diffusion of the Ti self-interstitial along the (011) twin boundary in C54 TiSi2, with a the shortest axis and c the longest by DFT (r2SCAN) (remark: not checked against measurements; a path might leave an antisite behind) -> migration barrier in the easiest direction minus the bulk's, plus the segregation energy -1.31 eV
diffusion of the Si vacancy along the coincidence interface of tetragonal WSi2(110) with Ti-terminated TiN(111), matched at 4:9 surface cells, rotated by 0.2°, TiN strained by 1.2% and 0.4% by DFT-PBEsol (remark: the same calculation in r2SCAN missed its lab check; an idealized interface) -> migration barrier in the easiest direction minus the bulk's, plus the segregation energy 0.47 eV
diffusion of the pair of substitutional Mg and a vacancy on Si sites along the coincidence interface of tetragonal MoSi2(110) with Ti-terminated TiN(111), matched at 4:9 surface cells, rotated by 0.1°, TiN strained by 0.9% and 0.6% by DFT-PBEsol (remark: the same calculation in r2SCAN missed its lab check; an idealized interface; may be too low, as the bulk's cell is small) -> migration barrier in the easiest direction minus the bulk's, plus the segregation energy -0.11 eV
diffusion of the Si vacancy along the coincidence interface of tetragonal WSi2(110) with Ta-terminated WC-type TaN(0001), matched at 4:9 surface cells, rotated by 0.2°, TaN strained by 3.1% and 2.3% by DFT (r2SCAN) (remark: this method missed its lab check; an idealized interface) -> migration barrier in the easiest direction minus the bulk's, plus the segregation energy -0.52 eV